When Hg4CdZnSe2Te4 [C2] is calculated with DFT-HSE06, the heat of formation is -0.33 eV atom⁻¹.
When MgAsP [Pna21] is calculated with DFT-HSE06, the heat of formation is -0.40 eV atom⁻¹.
We ran DFT-r2SCAN on ordered Al0.2In0.8As0.4Sb0.6 [Cm] and found that its heat of formation is -0.30 eV atom⁻¹.
When TiZn2Cu4GeS8 [Pm] is calculated with rVV10 (remark: doubtful: it includes the strain energy of another functional's geometry), the heat of formation is -0.71 eV atom⁻¹.
When a 2D sheet of LuH2Br [R-3m] (1-layer) is calculated with r2SCAN+D3(BJ), the heat of formation is -1.26 eV atom⁻¹.
We ran DFT-HSE06 on MgSbTe2Br [C2/m] and found that its heat of formation is -0.72 eV atom⁻¹.
When Ni3CdO7 [R-3] is calculated with DFT-r2SCAN, the heat of formation is -0.96 eV atom⁻¹.
When Sn3Te2S2 [C2/m] is calculated with vdW-DF3-opt1 (remark: doubtful: it includes the strain energy of another functional's geometry), the heat of formation is -0.37 eV atom⁻¹.
When Sn3TaTe5SSe2 [Pm] is calculated with DFT (LDA) (remark: doubtful: it includes the strain energy of another functional's geometry), the heat of formation is -0.26 eV atom⁻¹.
We ran PET-MAD-S 1.6 (machine-learned potential) on CaBaGe [Pnma] and found that its heat of formation is -0.73 eV atom⁻¹.
We ran DFT-PBEsol on ordered Ba2CN2BrI0.5Cl0.5 [P1] (remark: doubtful: it relaxed to a cell whose proportions differ from the given one's by over 8%) and found that its heat of formation is -1.51 eV atom⁻¹.
We ran rSCAN on Al4NPAs2 [I-42m] (remark: doubtful: it includes the strain energy of another functional's geometry) and found that its heat of formation is -0.76 eV atom⁻¹.